Calculated properties

formula	space group	case	functional	result
Sn4O(PO4)2	P21	-	r2SCAN+rVV10	volume 15 Å³/atom
orthorhombic NaCuThTeS2	#63	-	DFT-HSE06	computed band gap 2.0 eV
orthorhombic CaMgGa	#62	-	DFT-r2SCAN	share of sunlight that a flat surface absorbs 38 %; plasmonic quality −ε1/ε2 at 350 nm 0.81; reflectance at 350 nm 59 %; transmittance of daylight through a film 10 nm thick 26 %; contrast of the reflectance between polarisations at 350 nm 14 points; ratio of the second-greatest to the greatest of the three principal plasma energies 0.81
CaCo2PtO6	Cmmm	-	DFT-r2SCAN	density 7.31 g/cm³; energy above competing phases 83 meV/atom; cohesive energy 4.91 eV/atom; states at Fermi level 0.35 per eV per atom
hexagonal Cs2Pd3Bi3	#187	nonmagnetic calculation	r2SCAN+rVV10	density 7.47 g/cm³; cohesive energy 3.18 eV/atom; states at Fermi level 0.492 per eV per atom
orthorhombic InGa2AlSb4	#31	-	r2SCAN+rVV10	mean electron mass 0.15 m_e
Lu2NiBeB8	Amm2	-	PBEsol, Reuss's bound at 300 K	Reuss bulk modulus at 300 K by PBEsol 192.6 GPa
cubic double perovskite Cs2AgInBr6	-	-	r2SCAN+rVV10	lowest optical vibration 17 cm⁻¹; highest vibration at Γ, with the longitudinal shift 203 cm⁻¹; frequency of Ag in step with its own copies 83 cm⁻¹
cubic Li3Ge	#225	-	DFT-r2SCAN	least plasma energy over polarisations 5.97 eV; share of sunlight that a flat surface absorbs 30 %; plasmonic quality −ε1/ε2 at 633 nm 4.21; reflectance at 633 nm 83 %; transmittance of daylight through a film 10 nm thick 90 %; contrast of the reflectance between polarisations at 633 nm 0 points
orthorhombic NaMgPO4	#33	-	r2SCAN+rVV10	net moment 0.0 μB/atom
Bi2O2(BO3)	Cmc21	-	DFT-r2SCAN	net moment 0.0 μB/atom
orthorhombic LiBeAs	#62	-	DFT-r2SCAN	mean electron mass 0.51 m_e